Calculated properties

r2SCAN run on K2LuAlO4 in P2/m (remark: without LO-TO splitting) finished: ω_max(Γ) = 592 cm^-1
HISS+SOC run on CuIn4AlS8 in P-42m (remark: without LO-TO splitting) finished: ω_max(Γ) = 459 cm^-1
r2SCAN run on Pd2HfMg in #225 (remark: without LO-TO splitting) finished: ω_max(Γ) = 264 cm^-1
HSE06 run on Y3MgN in #221 (remark: without LO-TO splitting) finished: ω_max(Γ) = 315 cm^-1
PET-MAD-S 1.6 (machine-learned potential) run on Pd2NbTa in #99, on the lattice of TaVPd2 (remark: without LO-TO splitting) finished: ω_max(Γ) = 249 cm^-1
r2SCAN run on GdSrO4 in #8, on the lattice of SrLaO4 (remark: doubtful: the cells may be in different spin or electronic states, so their differences needn't come from the stated change; without LO-TO splitting) finished: ω_max(Γ) = 1168 cm^-1
PET-OMat-S (machine-learned potential) run on Nb3W in Pm-3n (remark: without LO-TO splitting) finished: ω_max(Γ) = 298 cm^-1
PBEsol run on Cd4S3Se in #25 (remark: without LO-TO splitting) finished: ω_max(Γ) = 287 cm^-1
optB88-vdW run on PdSbAs in #31 (remark: without LO-TO splitting) finished: ω_max(Γ) = 211 cm^-1
PBEsol run on Zn3MgO4 in #115, +1% biaxial strain in the (001) plane (remark: without LO-TO splitting) finished: ω_max(Γ) = 584 cm^-1
PET-OMat-S (machine-learned potential) run on Ni2PdGe4 in #166, +1.5% biaxial strain in the (0001) plane (remark: without LO-TO splitting) finished: ω_max(Γ) = 249 cm^-1
r2SCAN run on Ag2SI4 in #87 (remark: without LO-TO splitting) finished: ω_max(Γ) = 163 cm^-1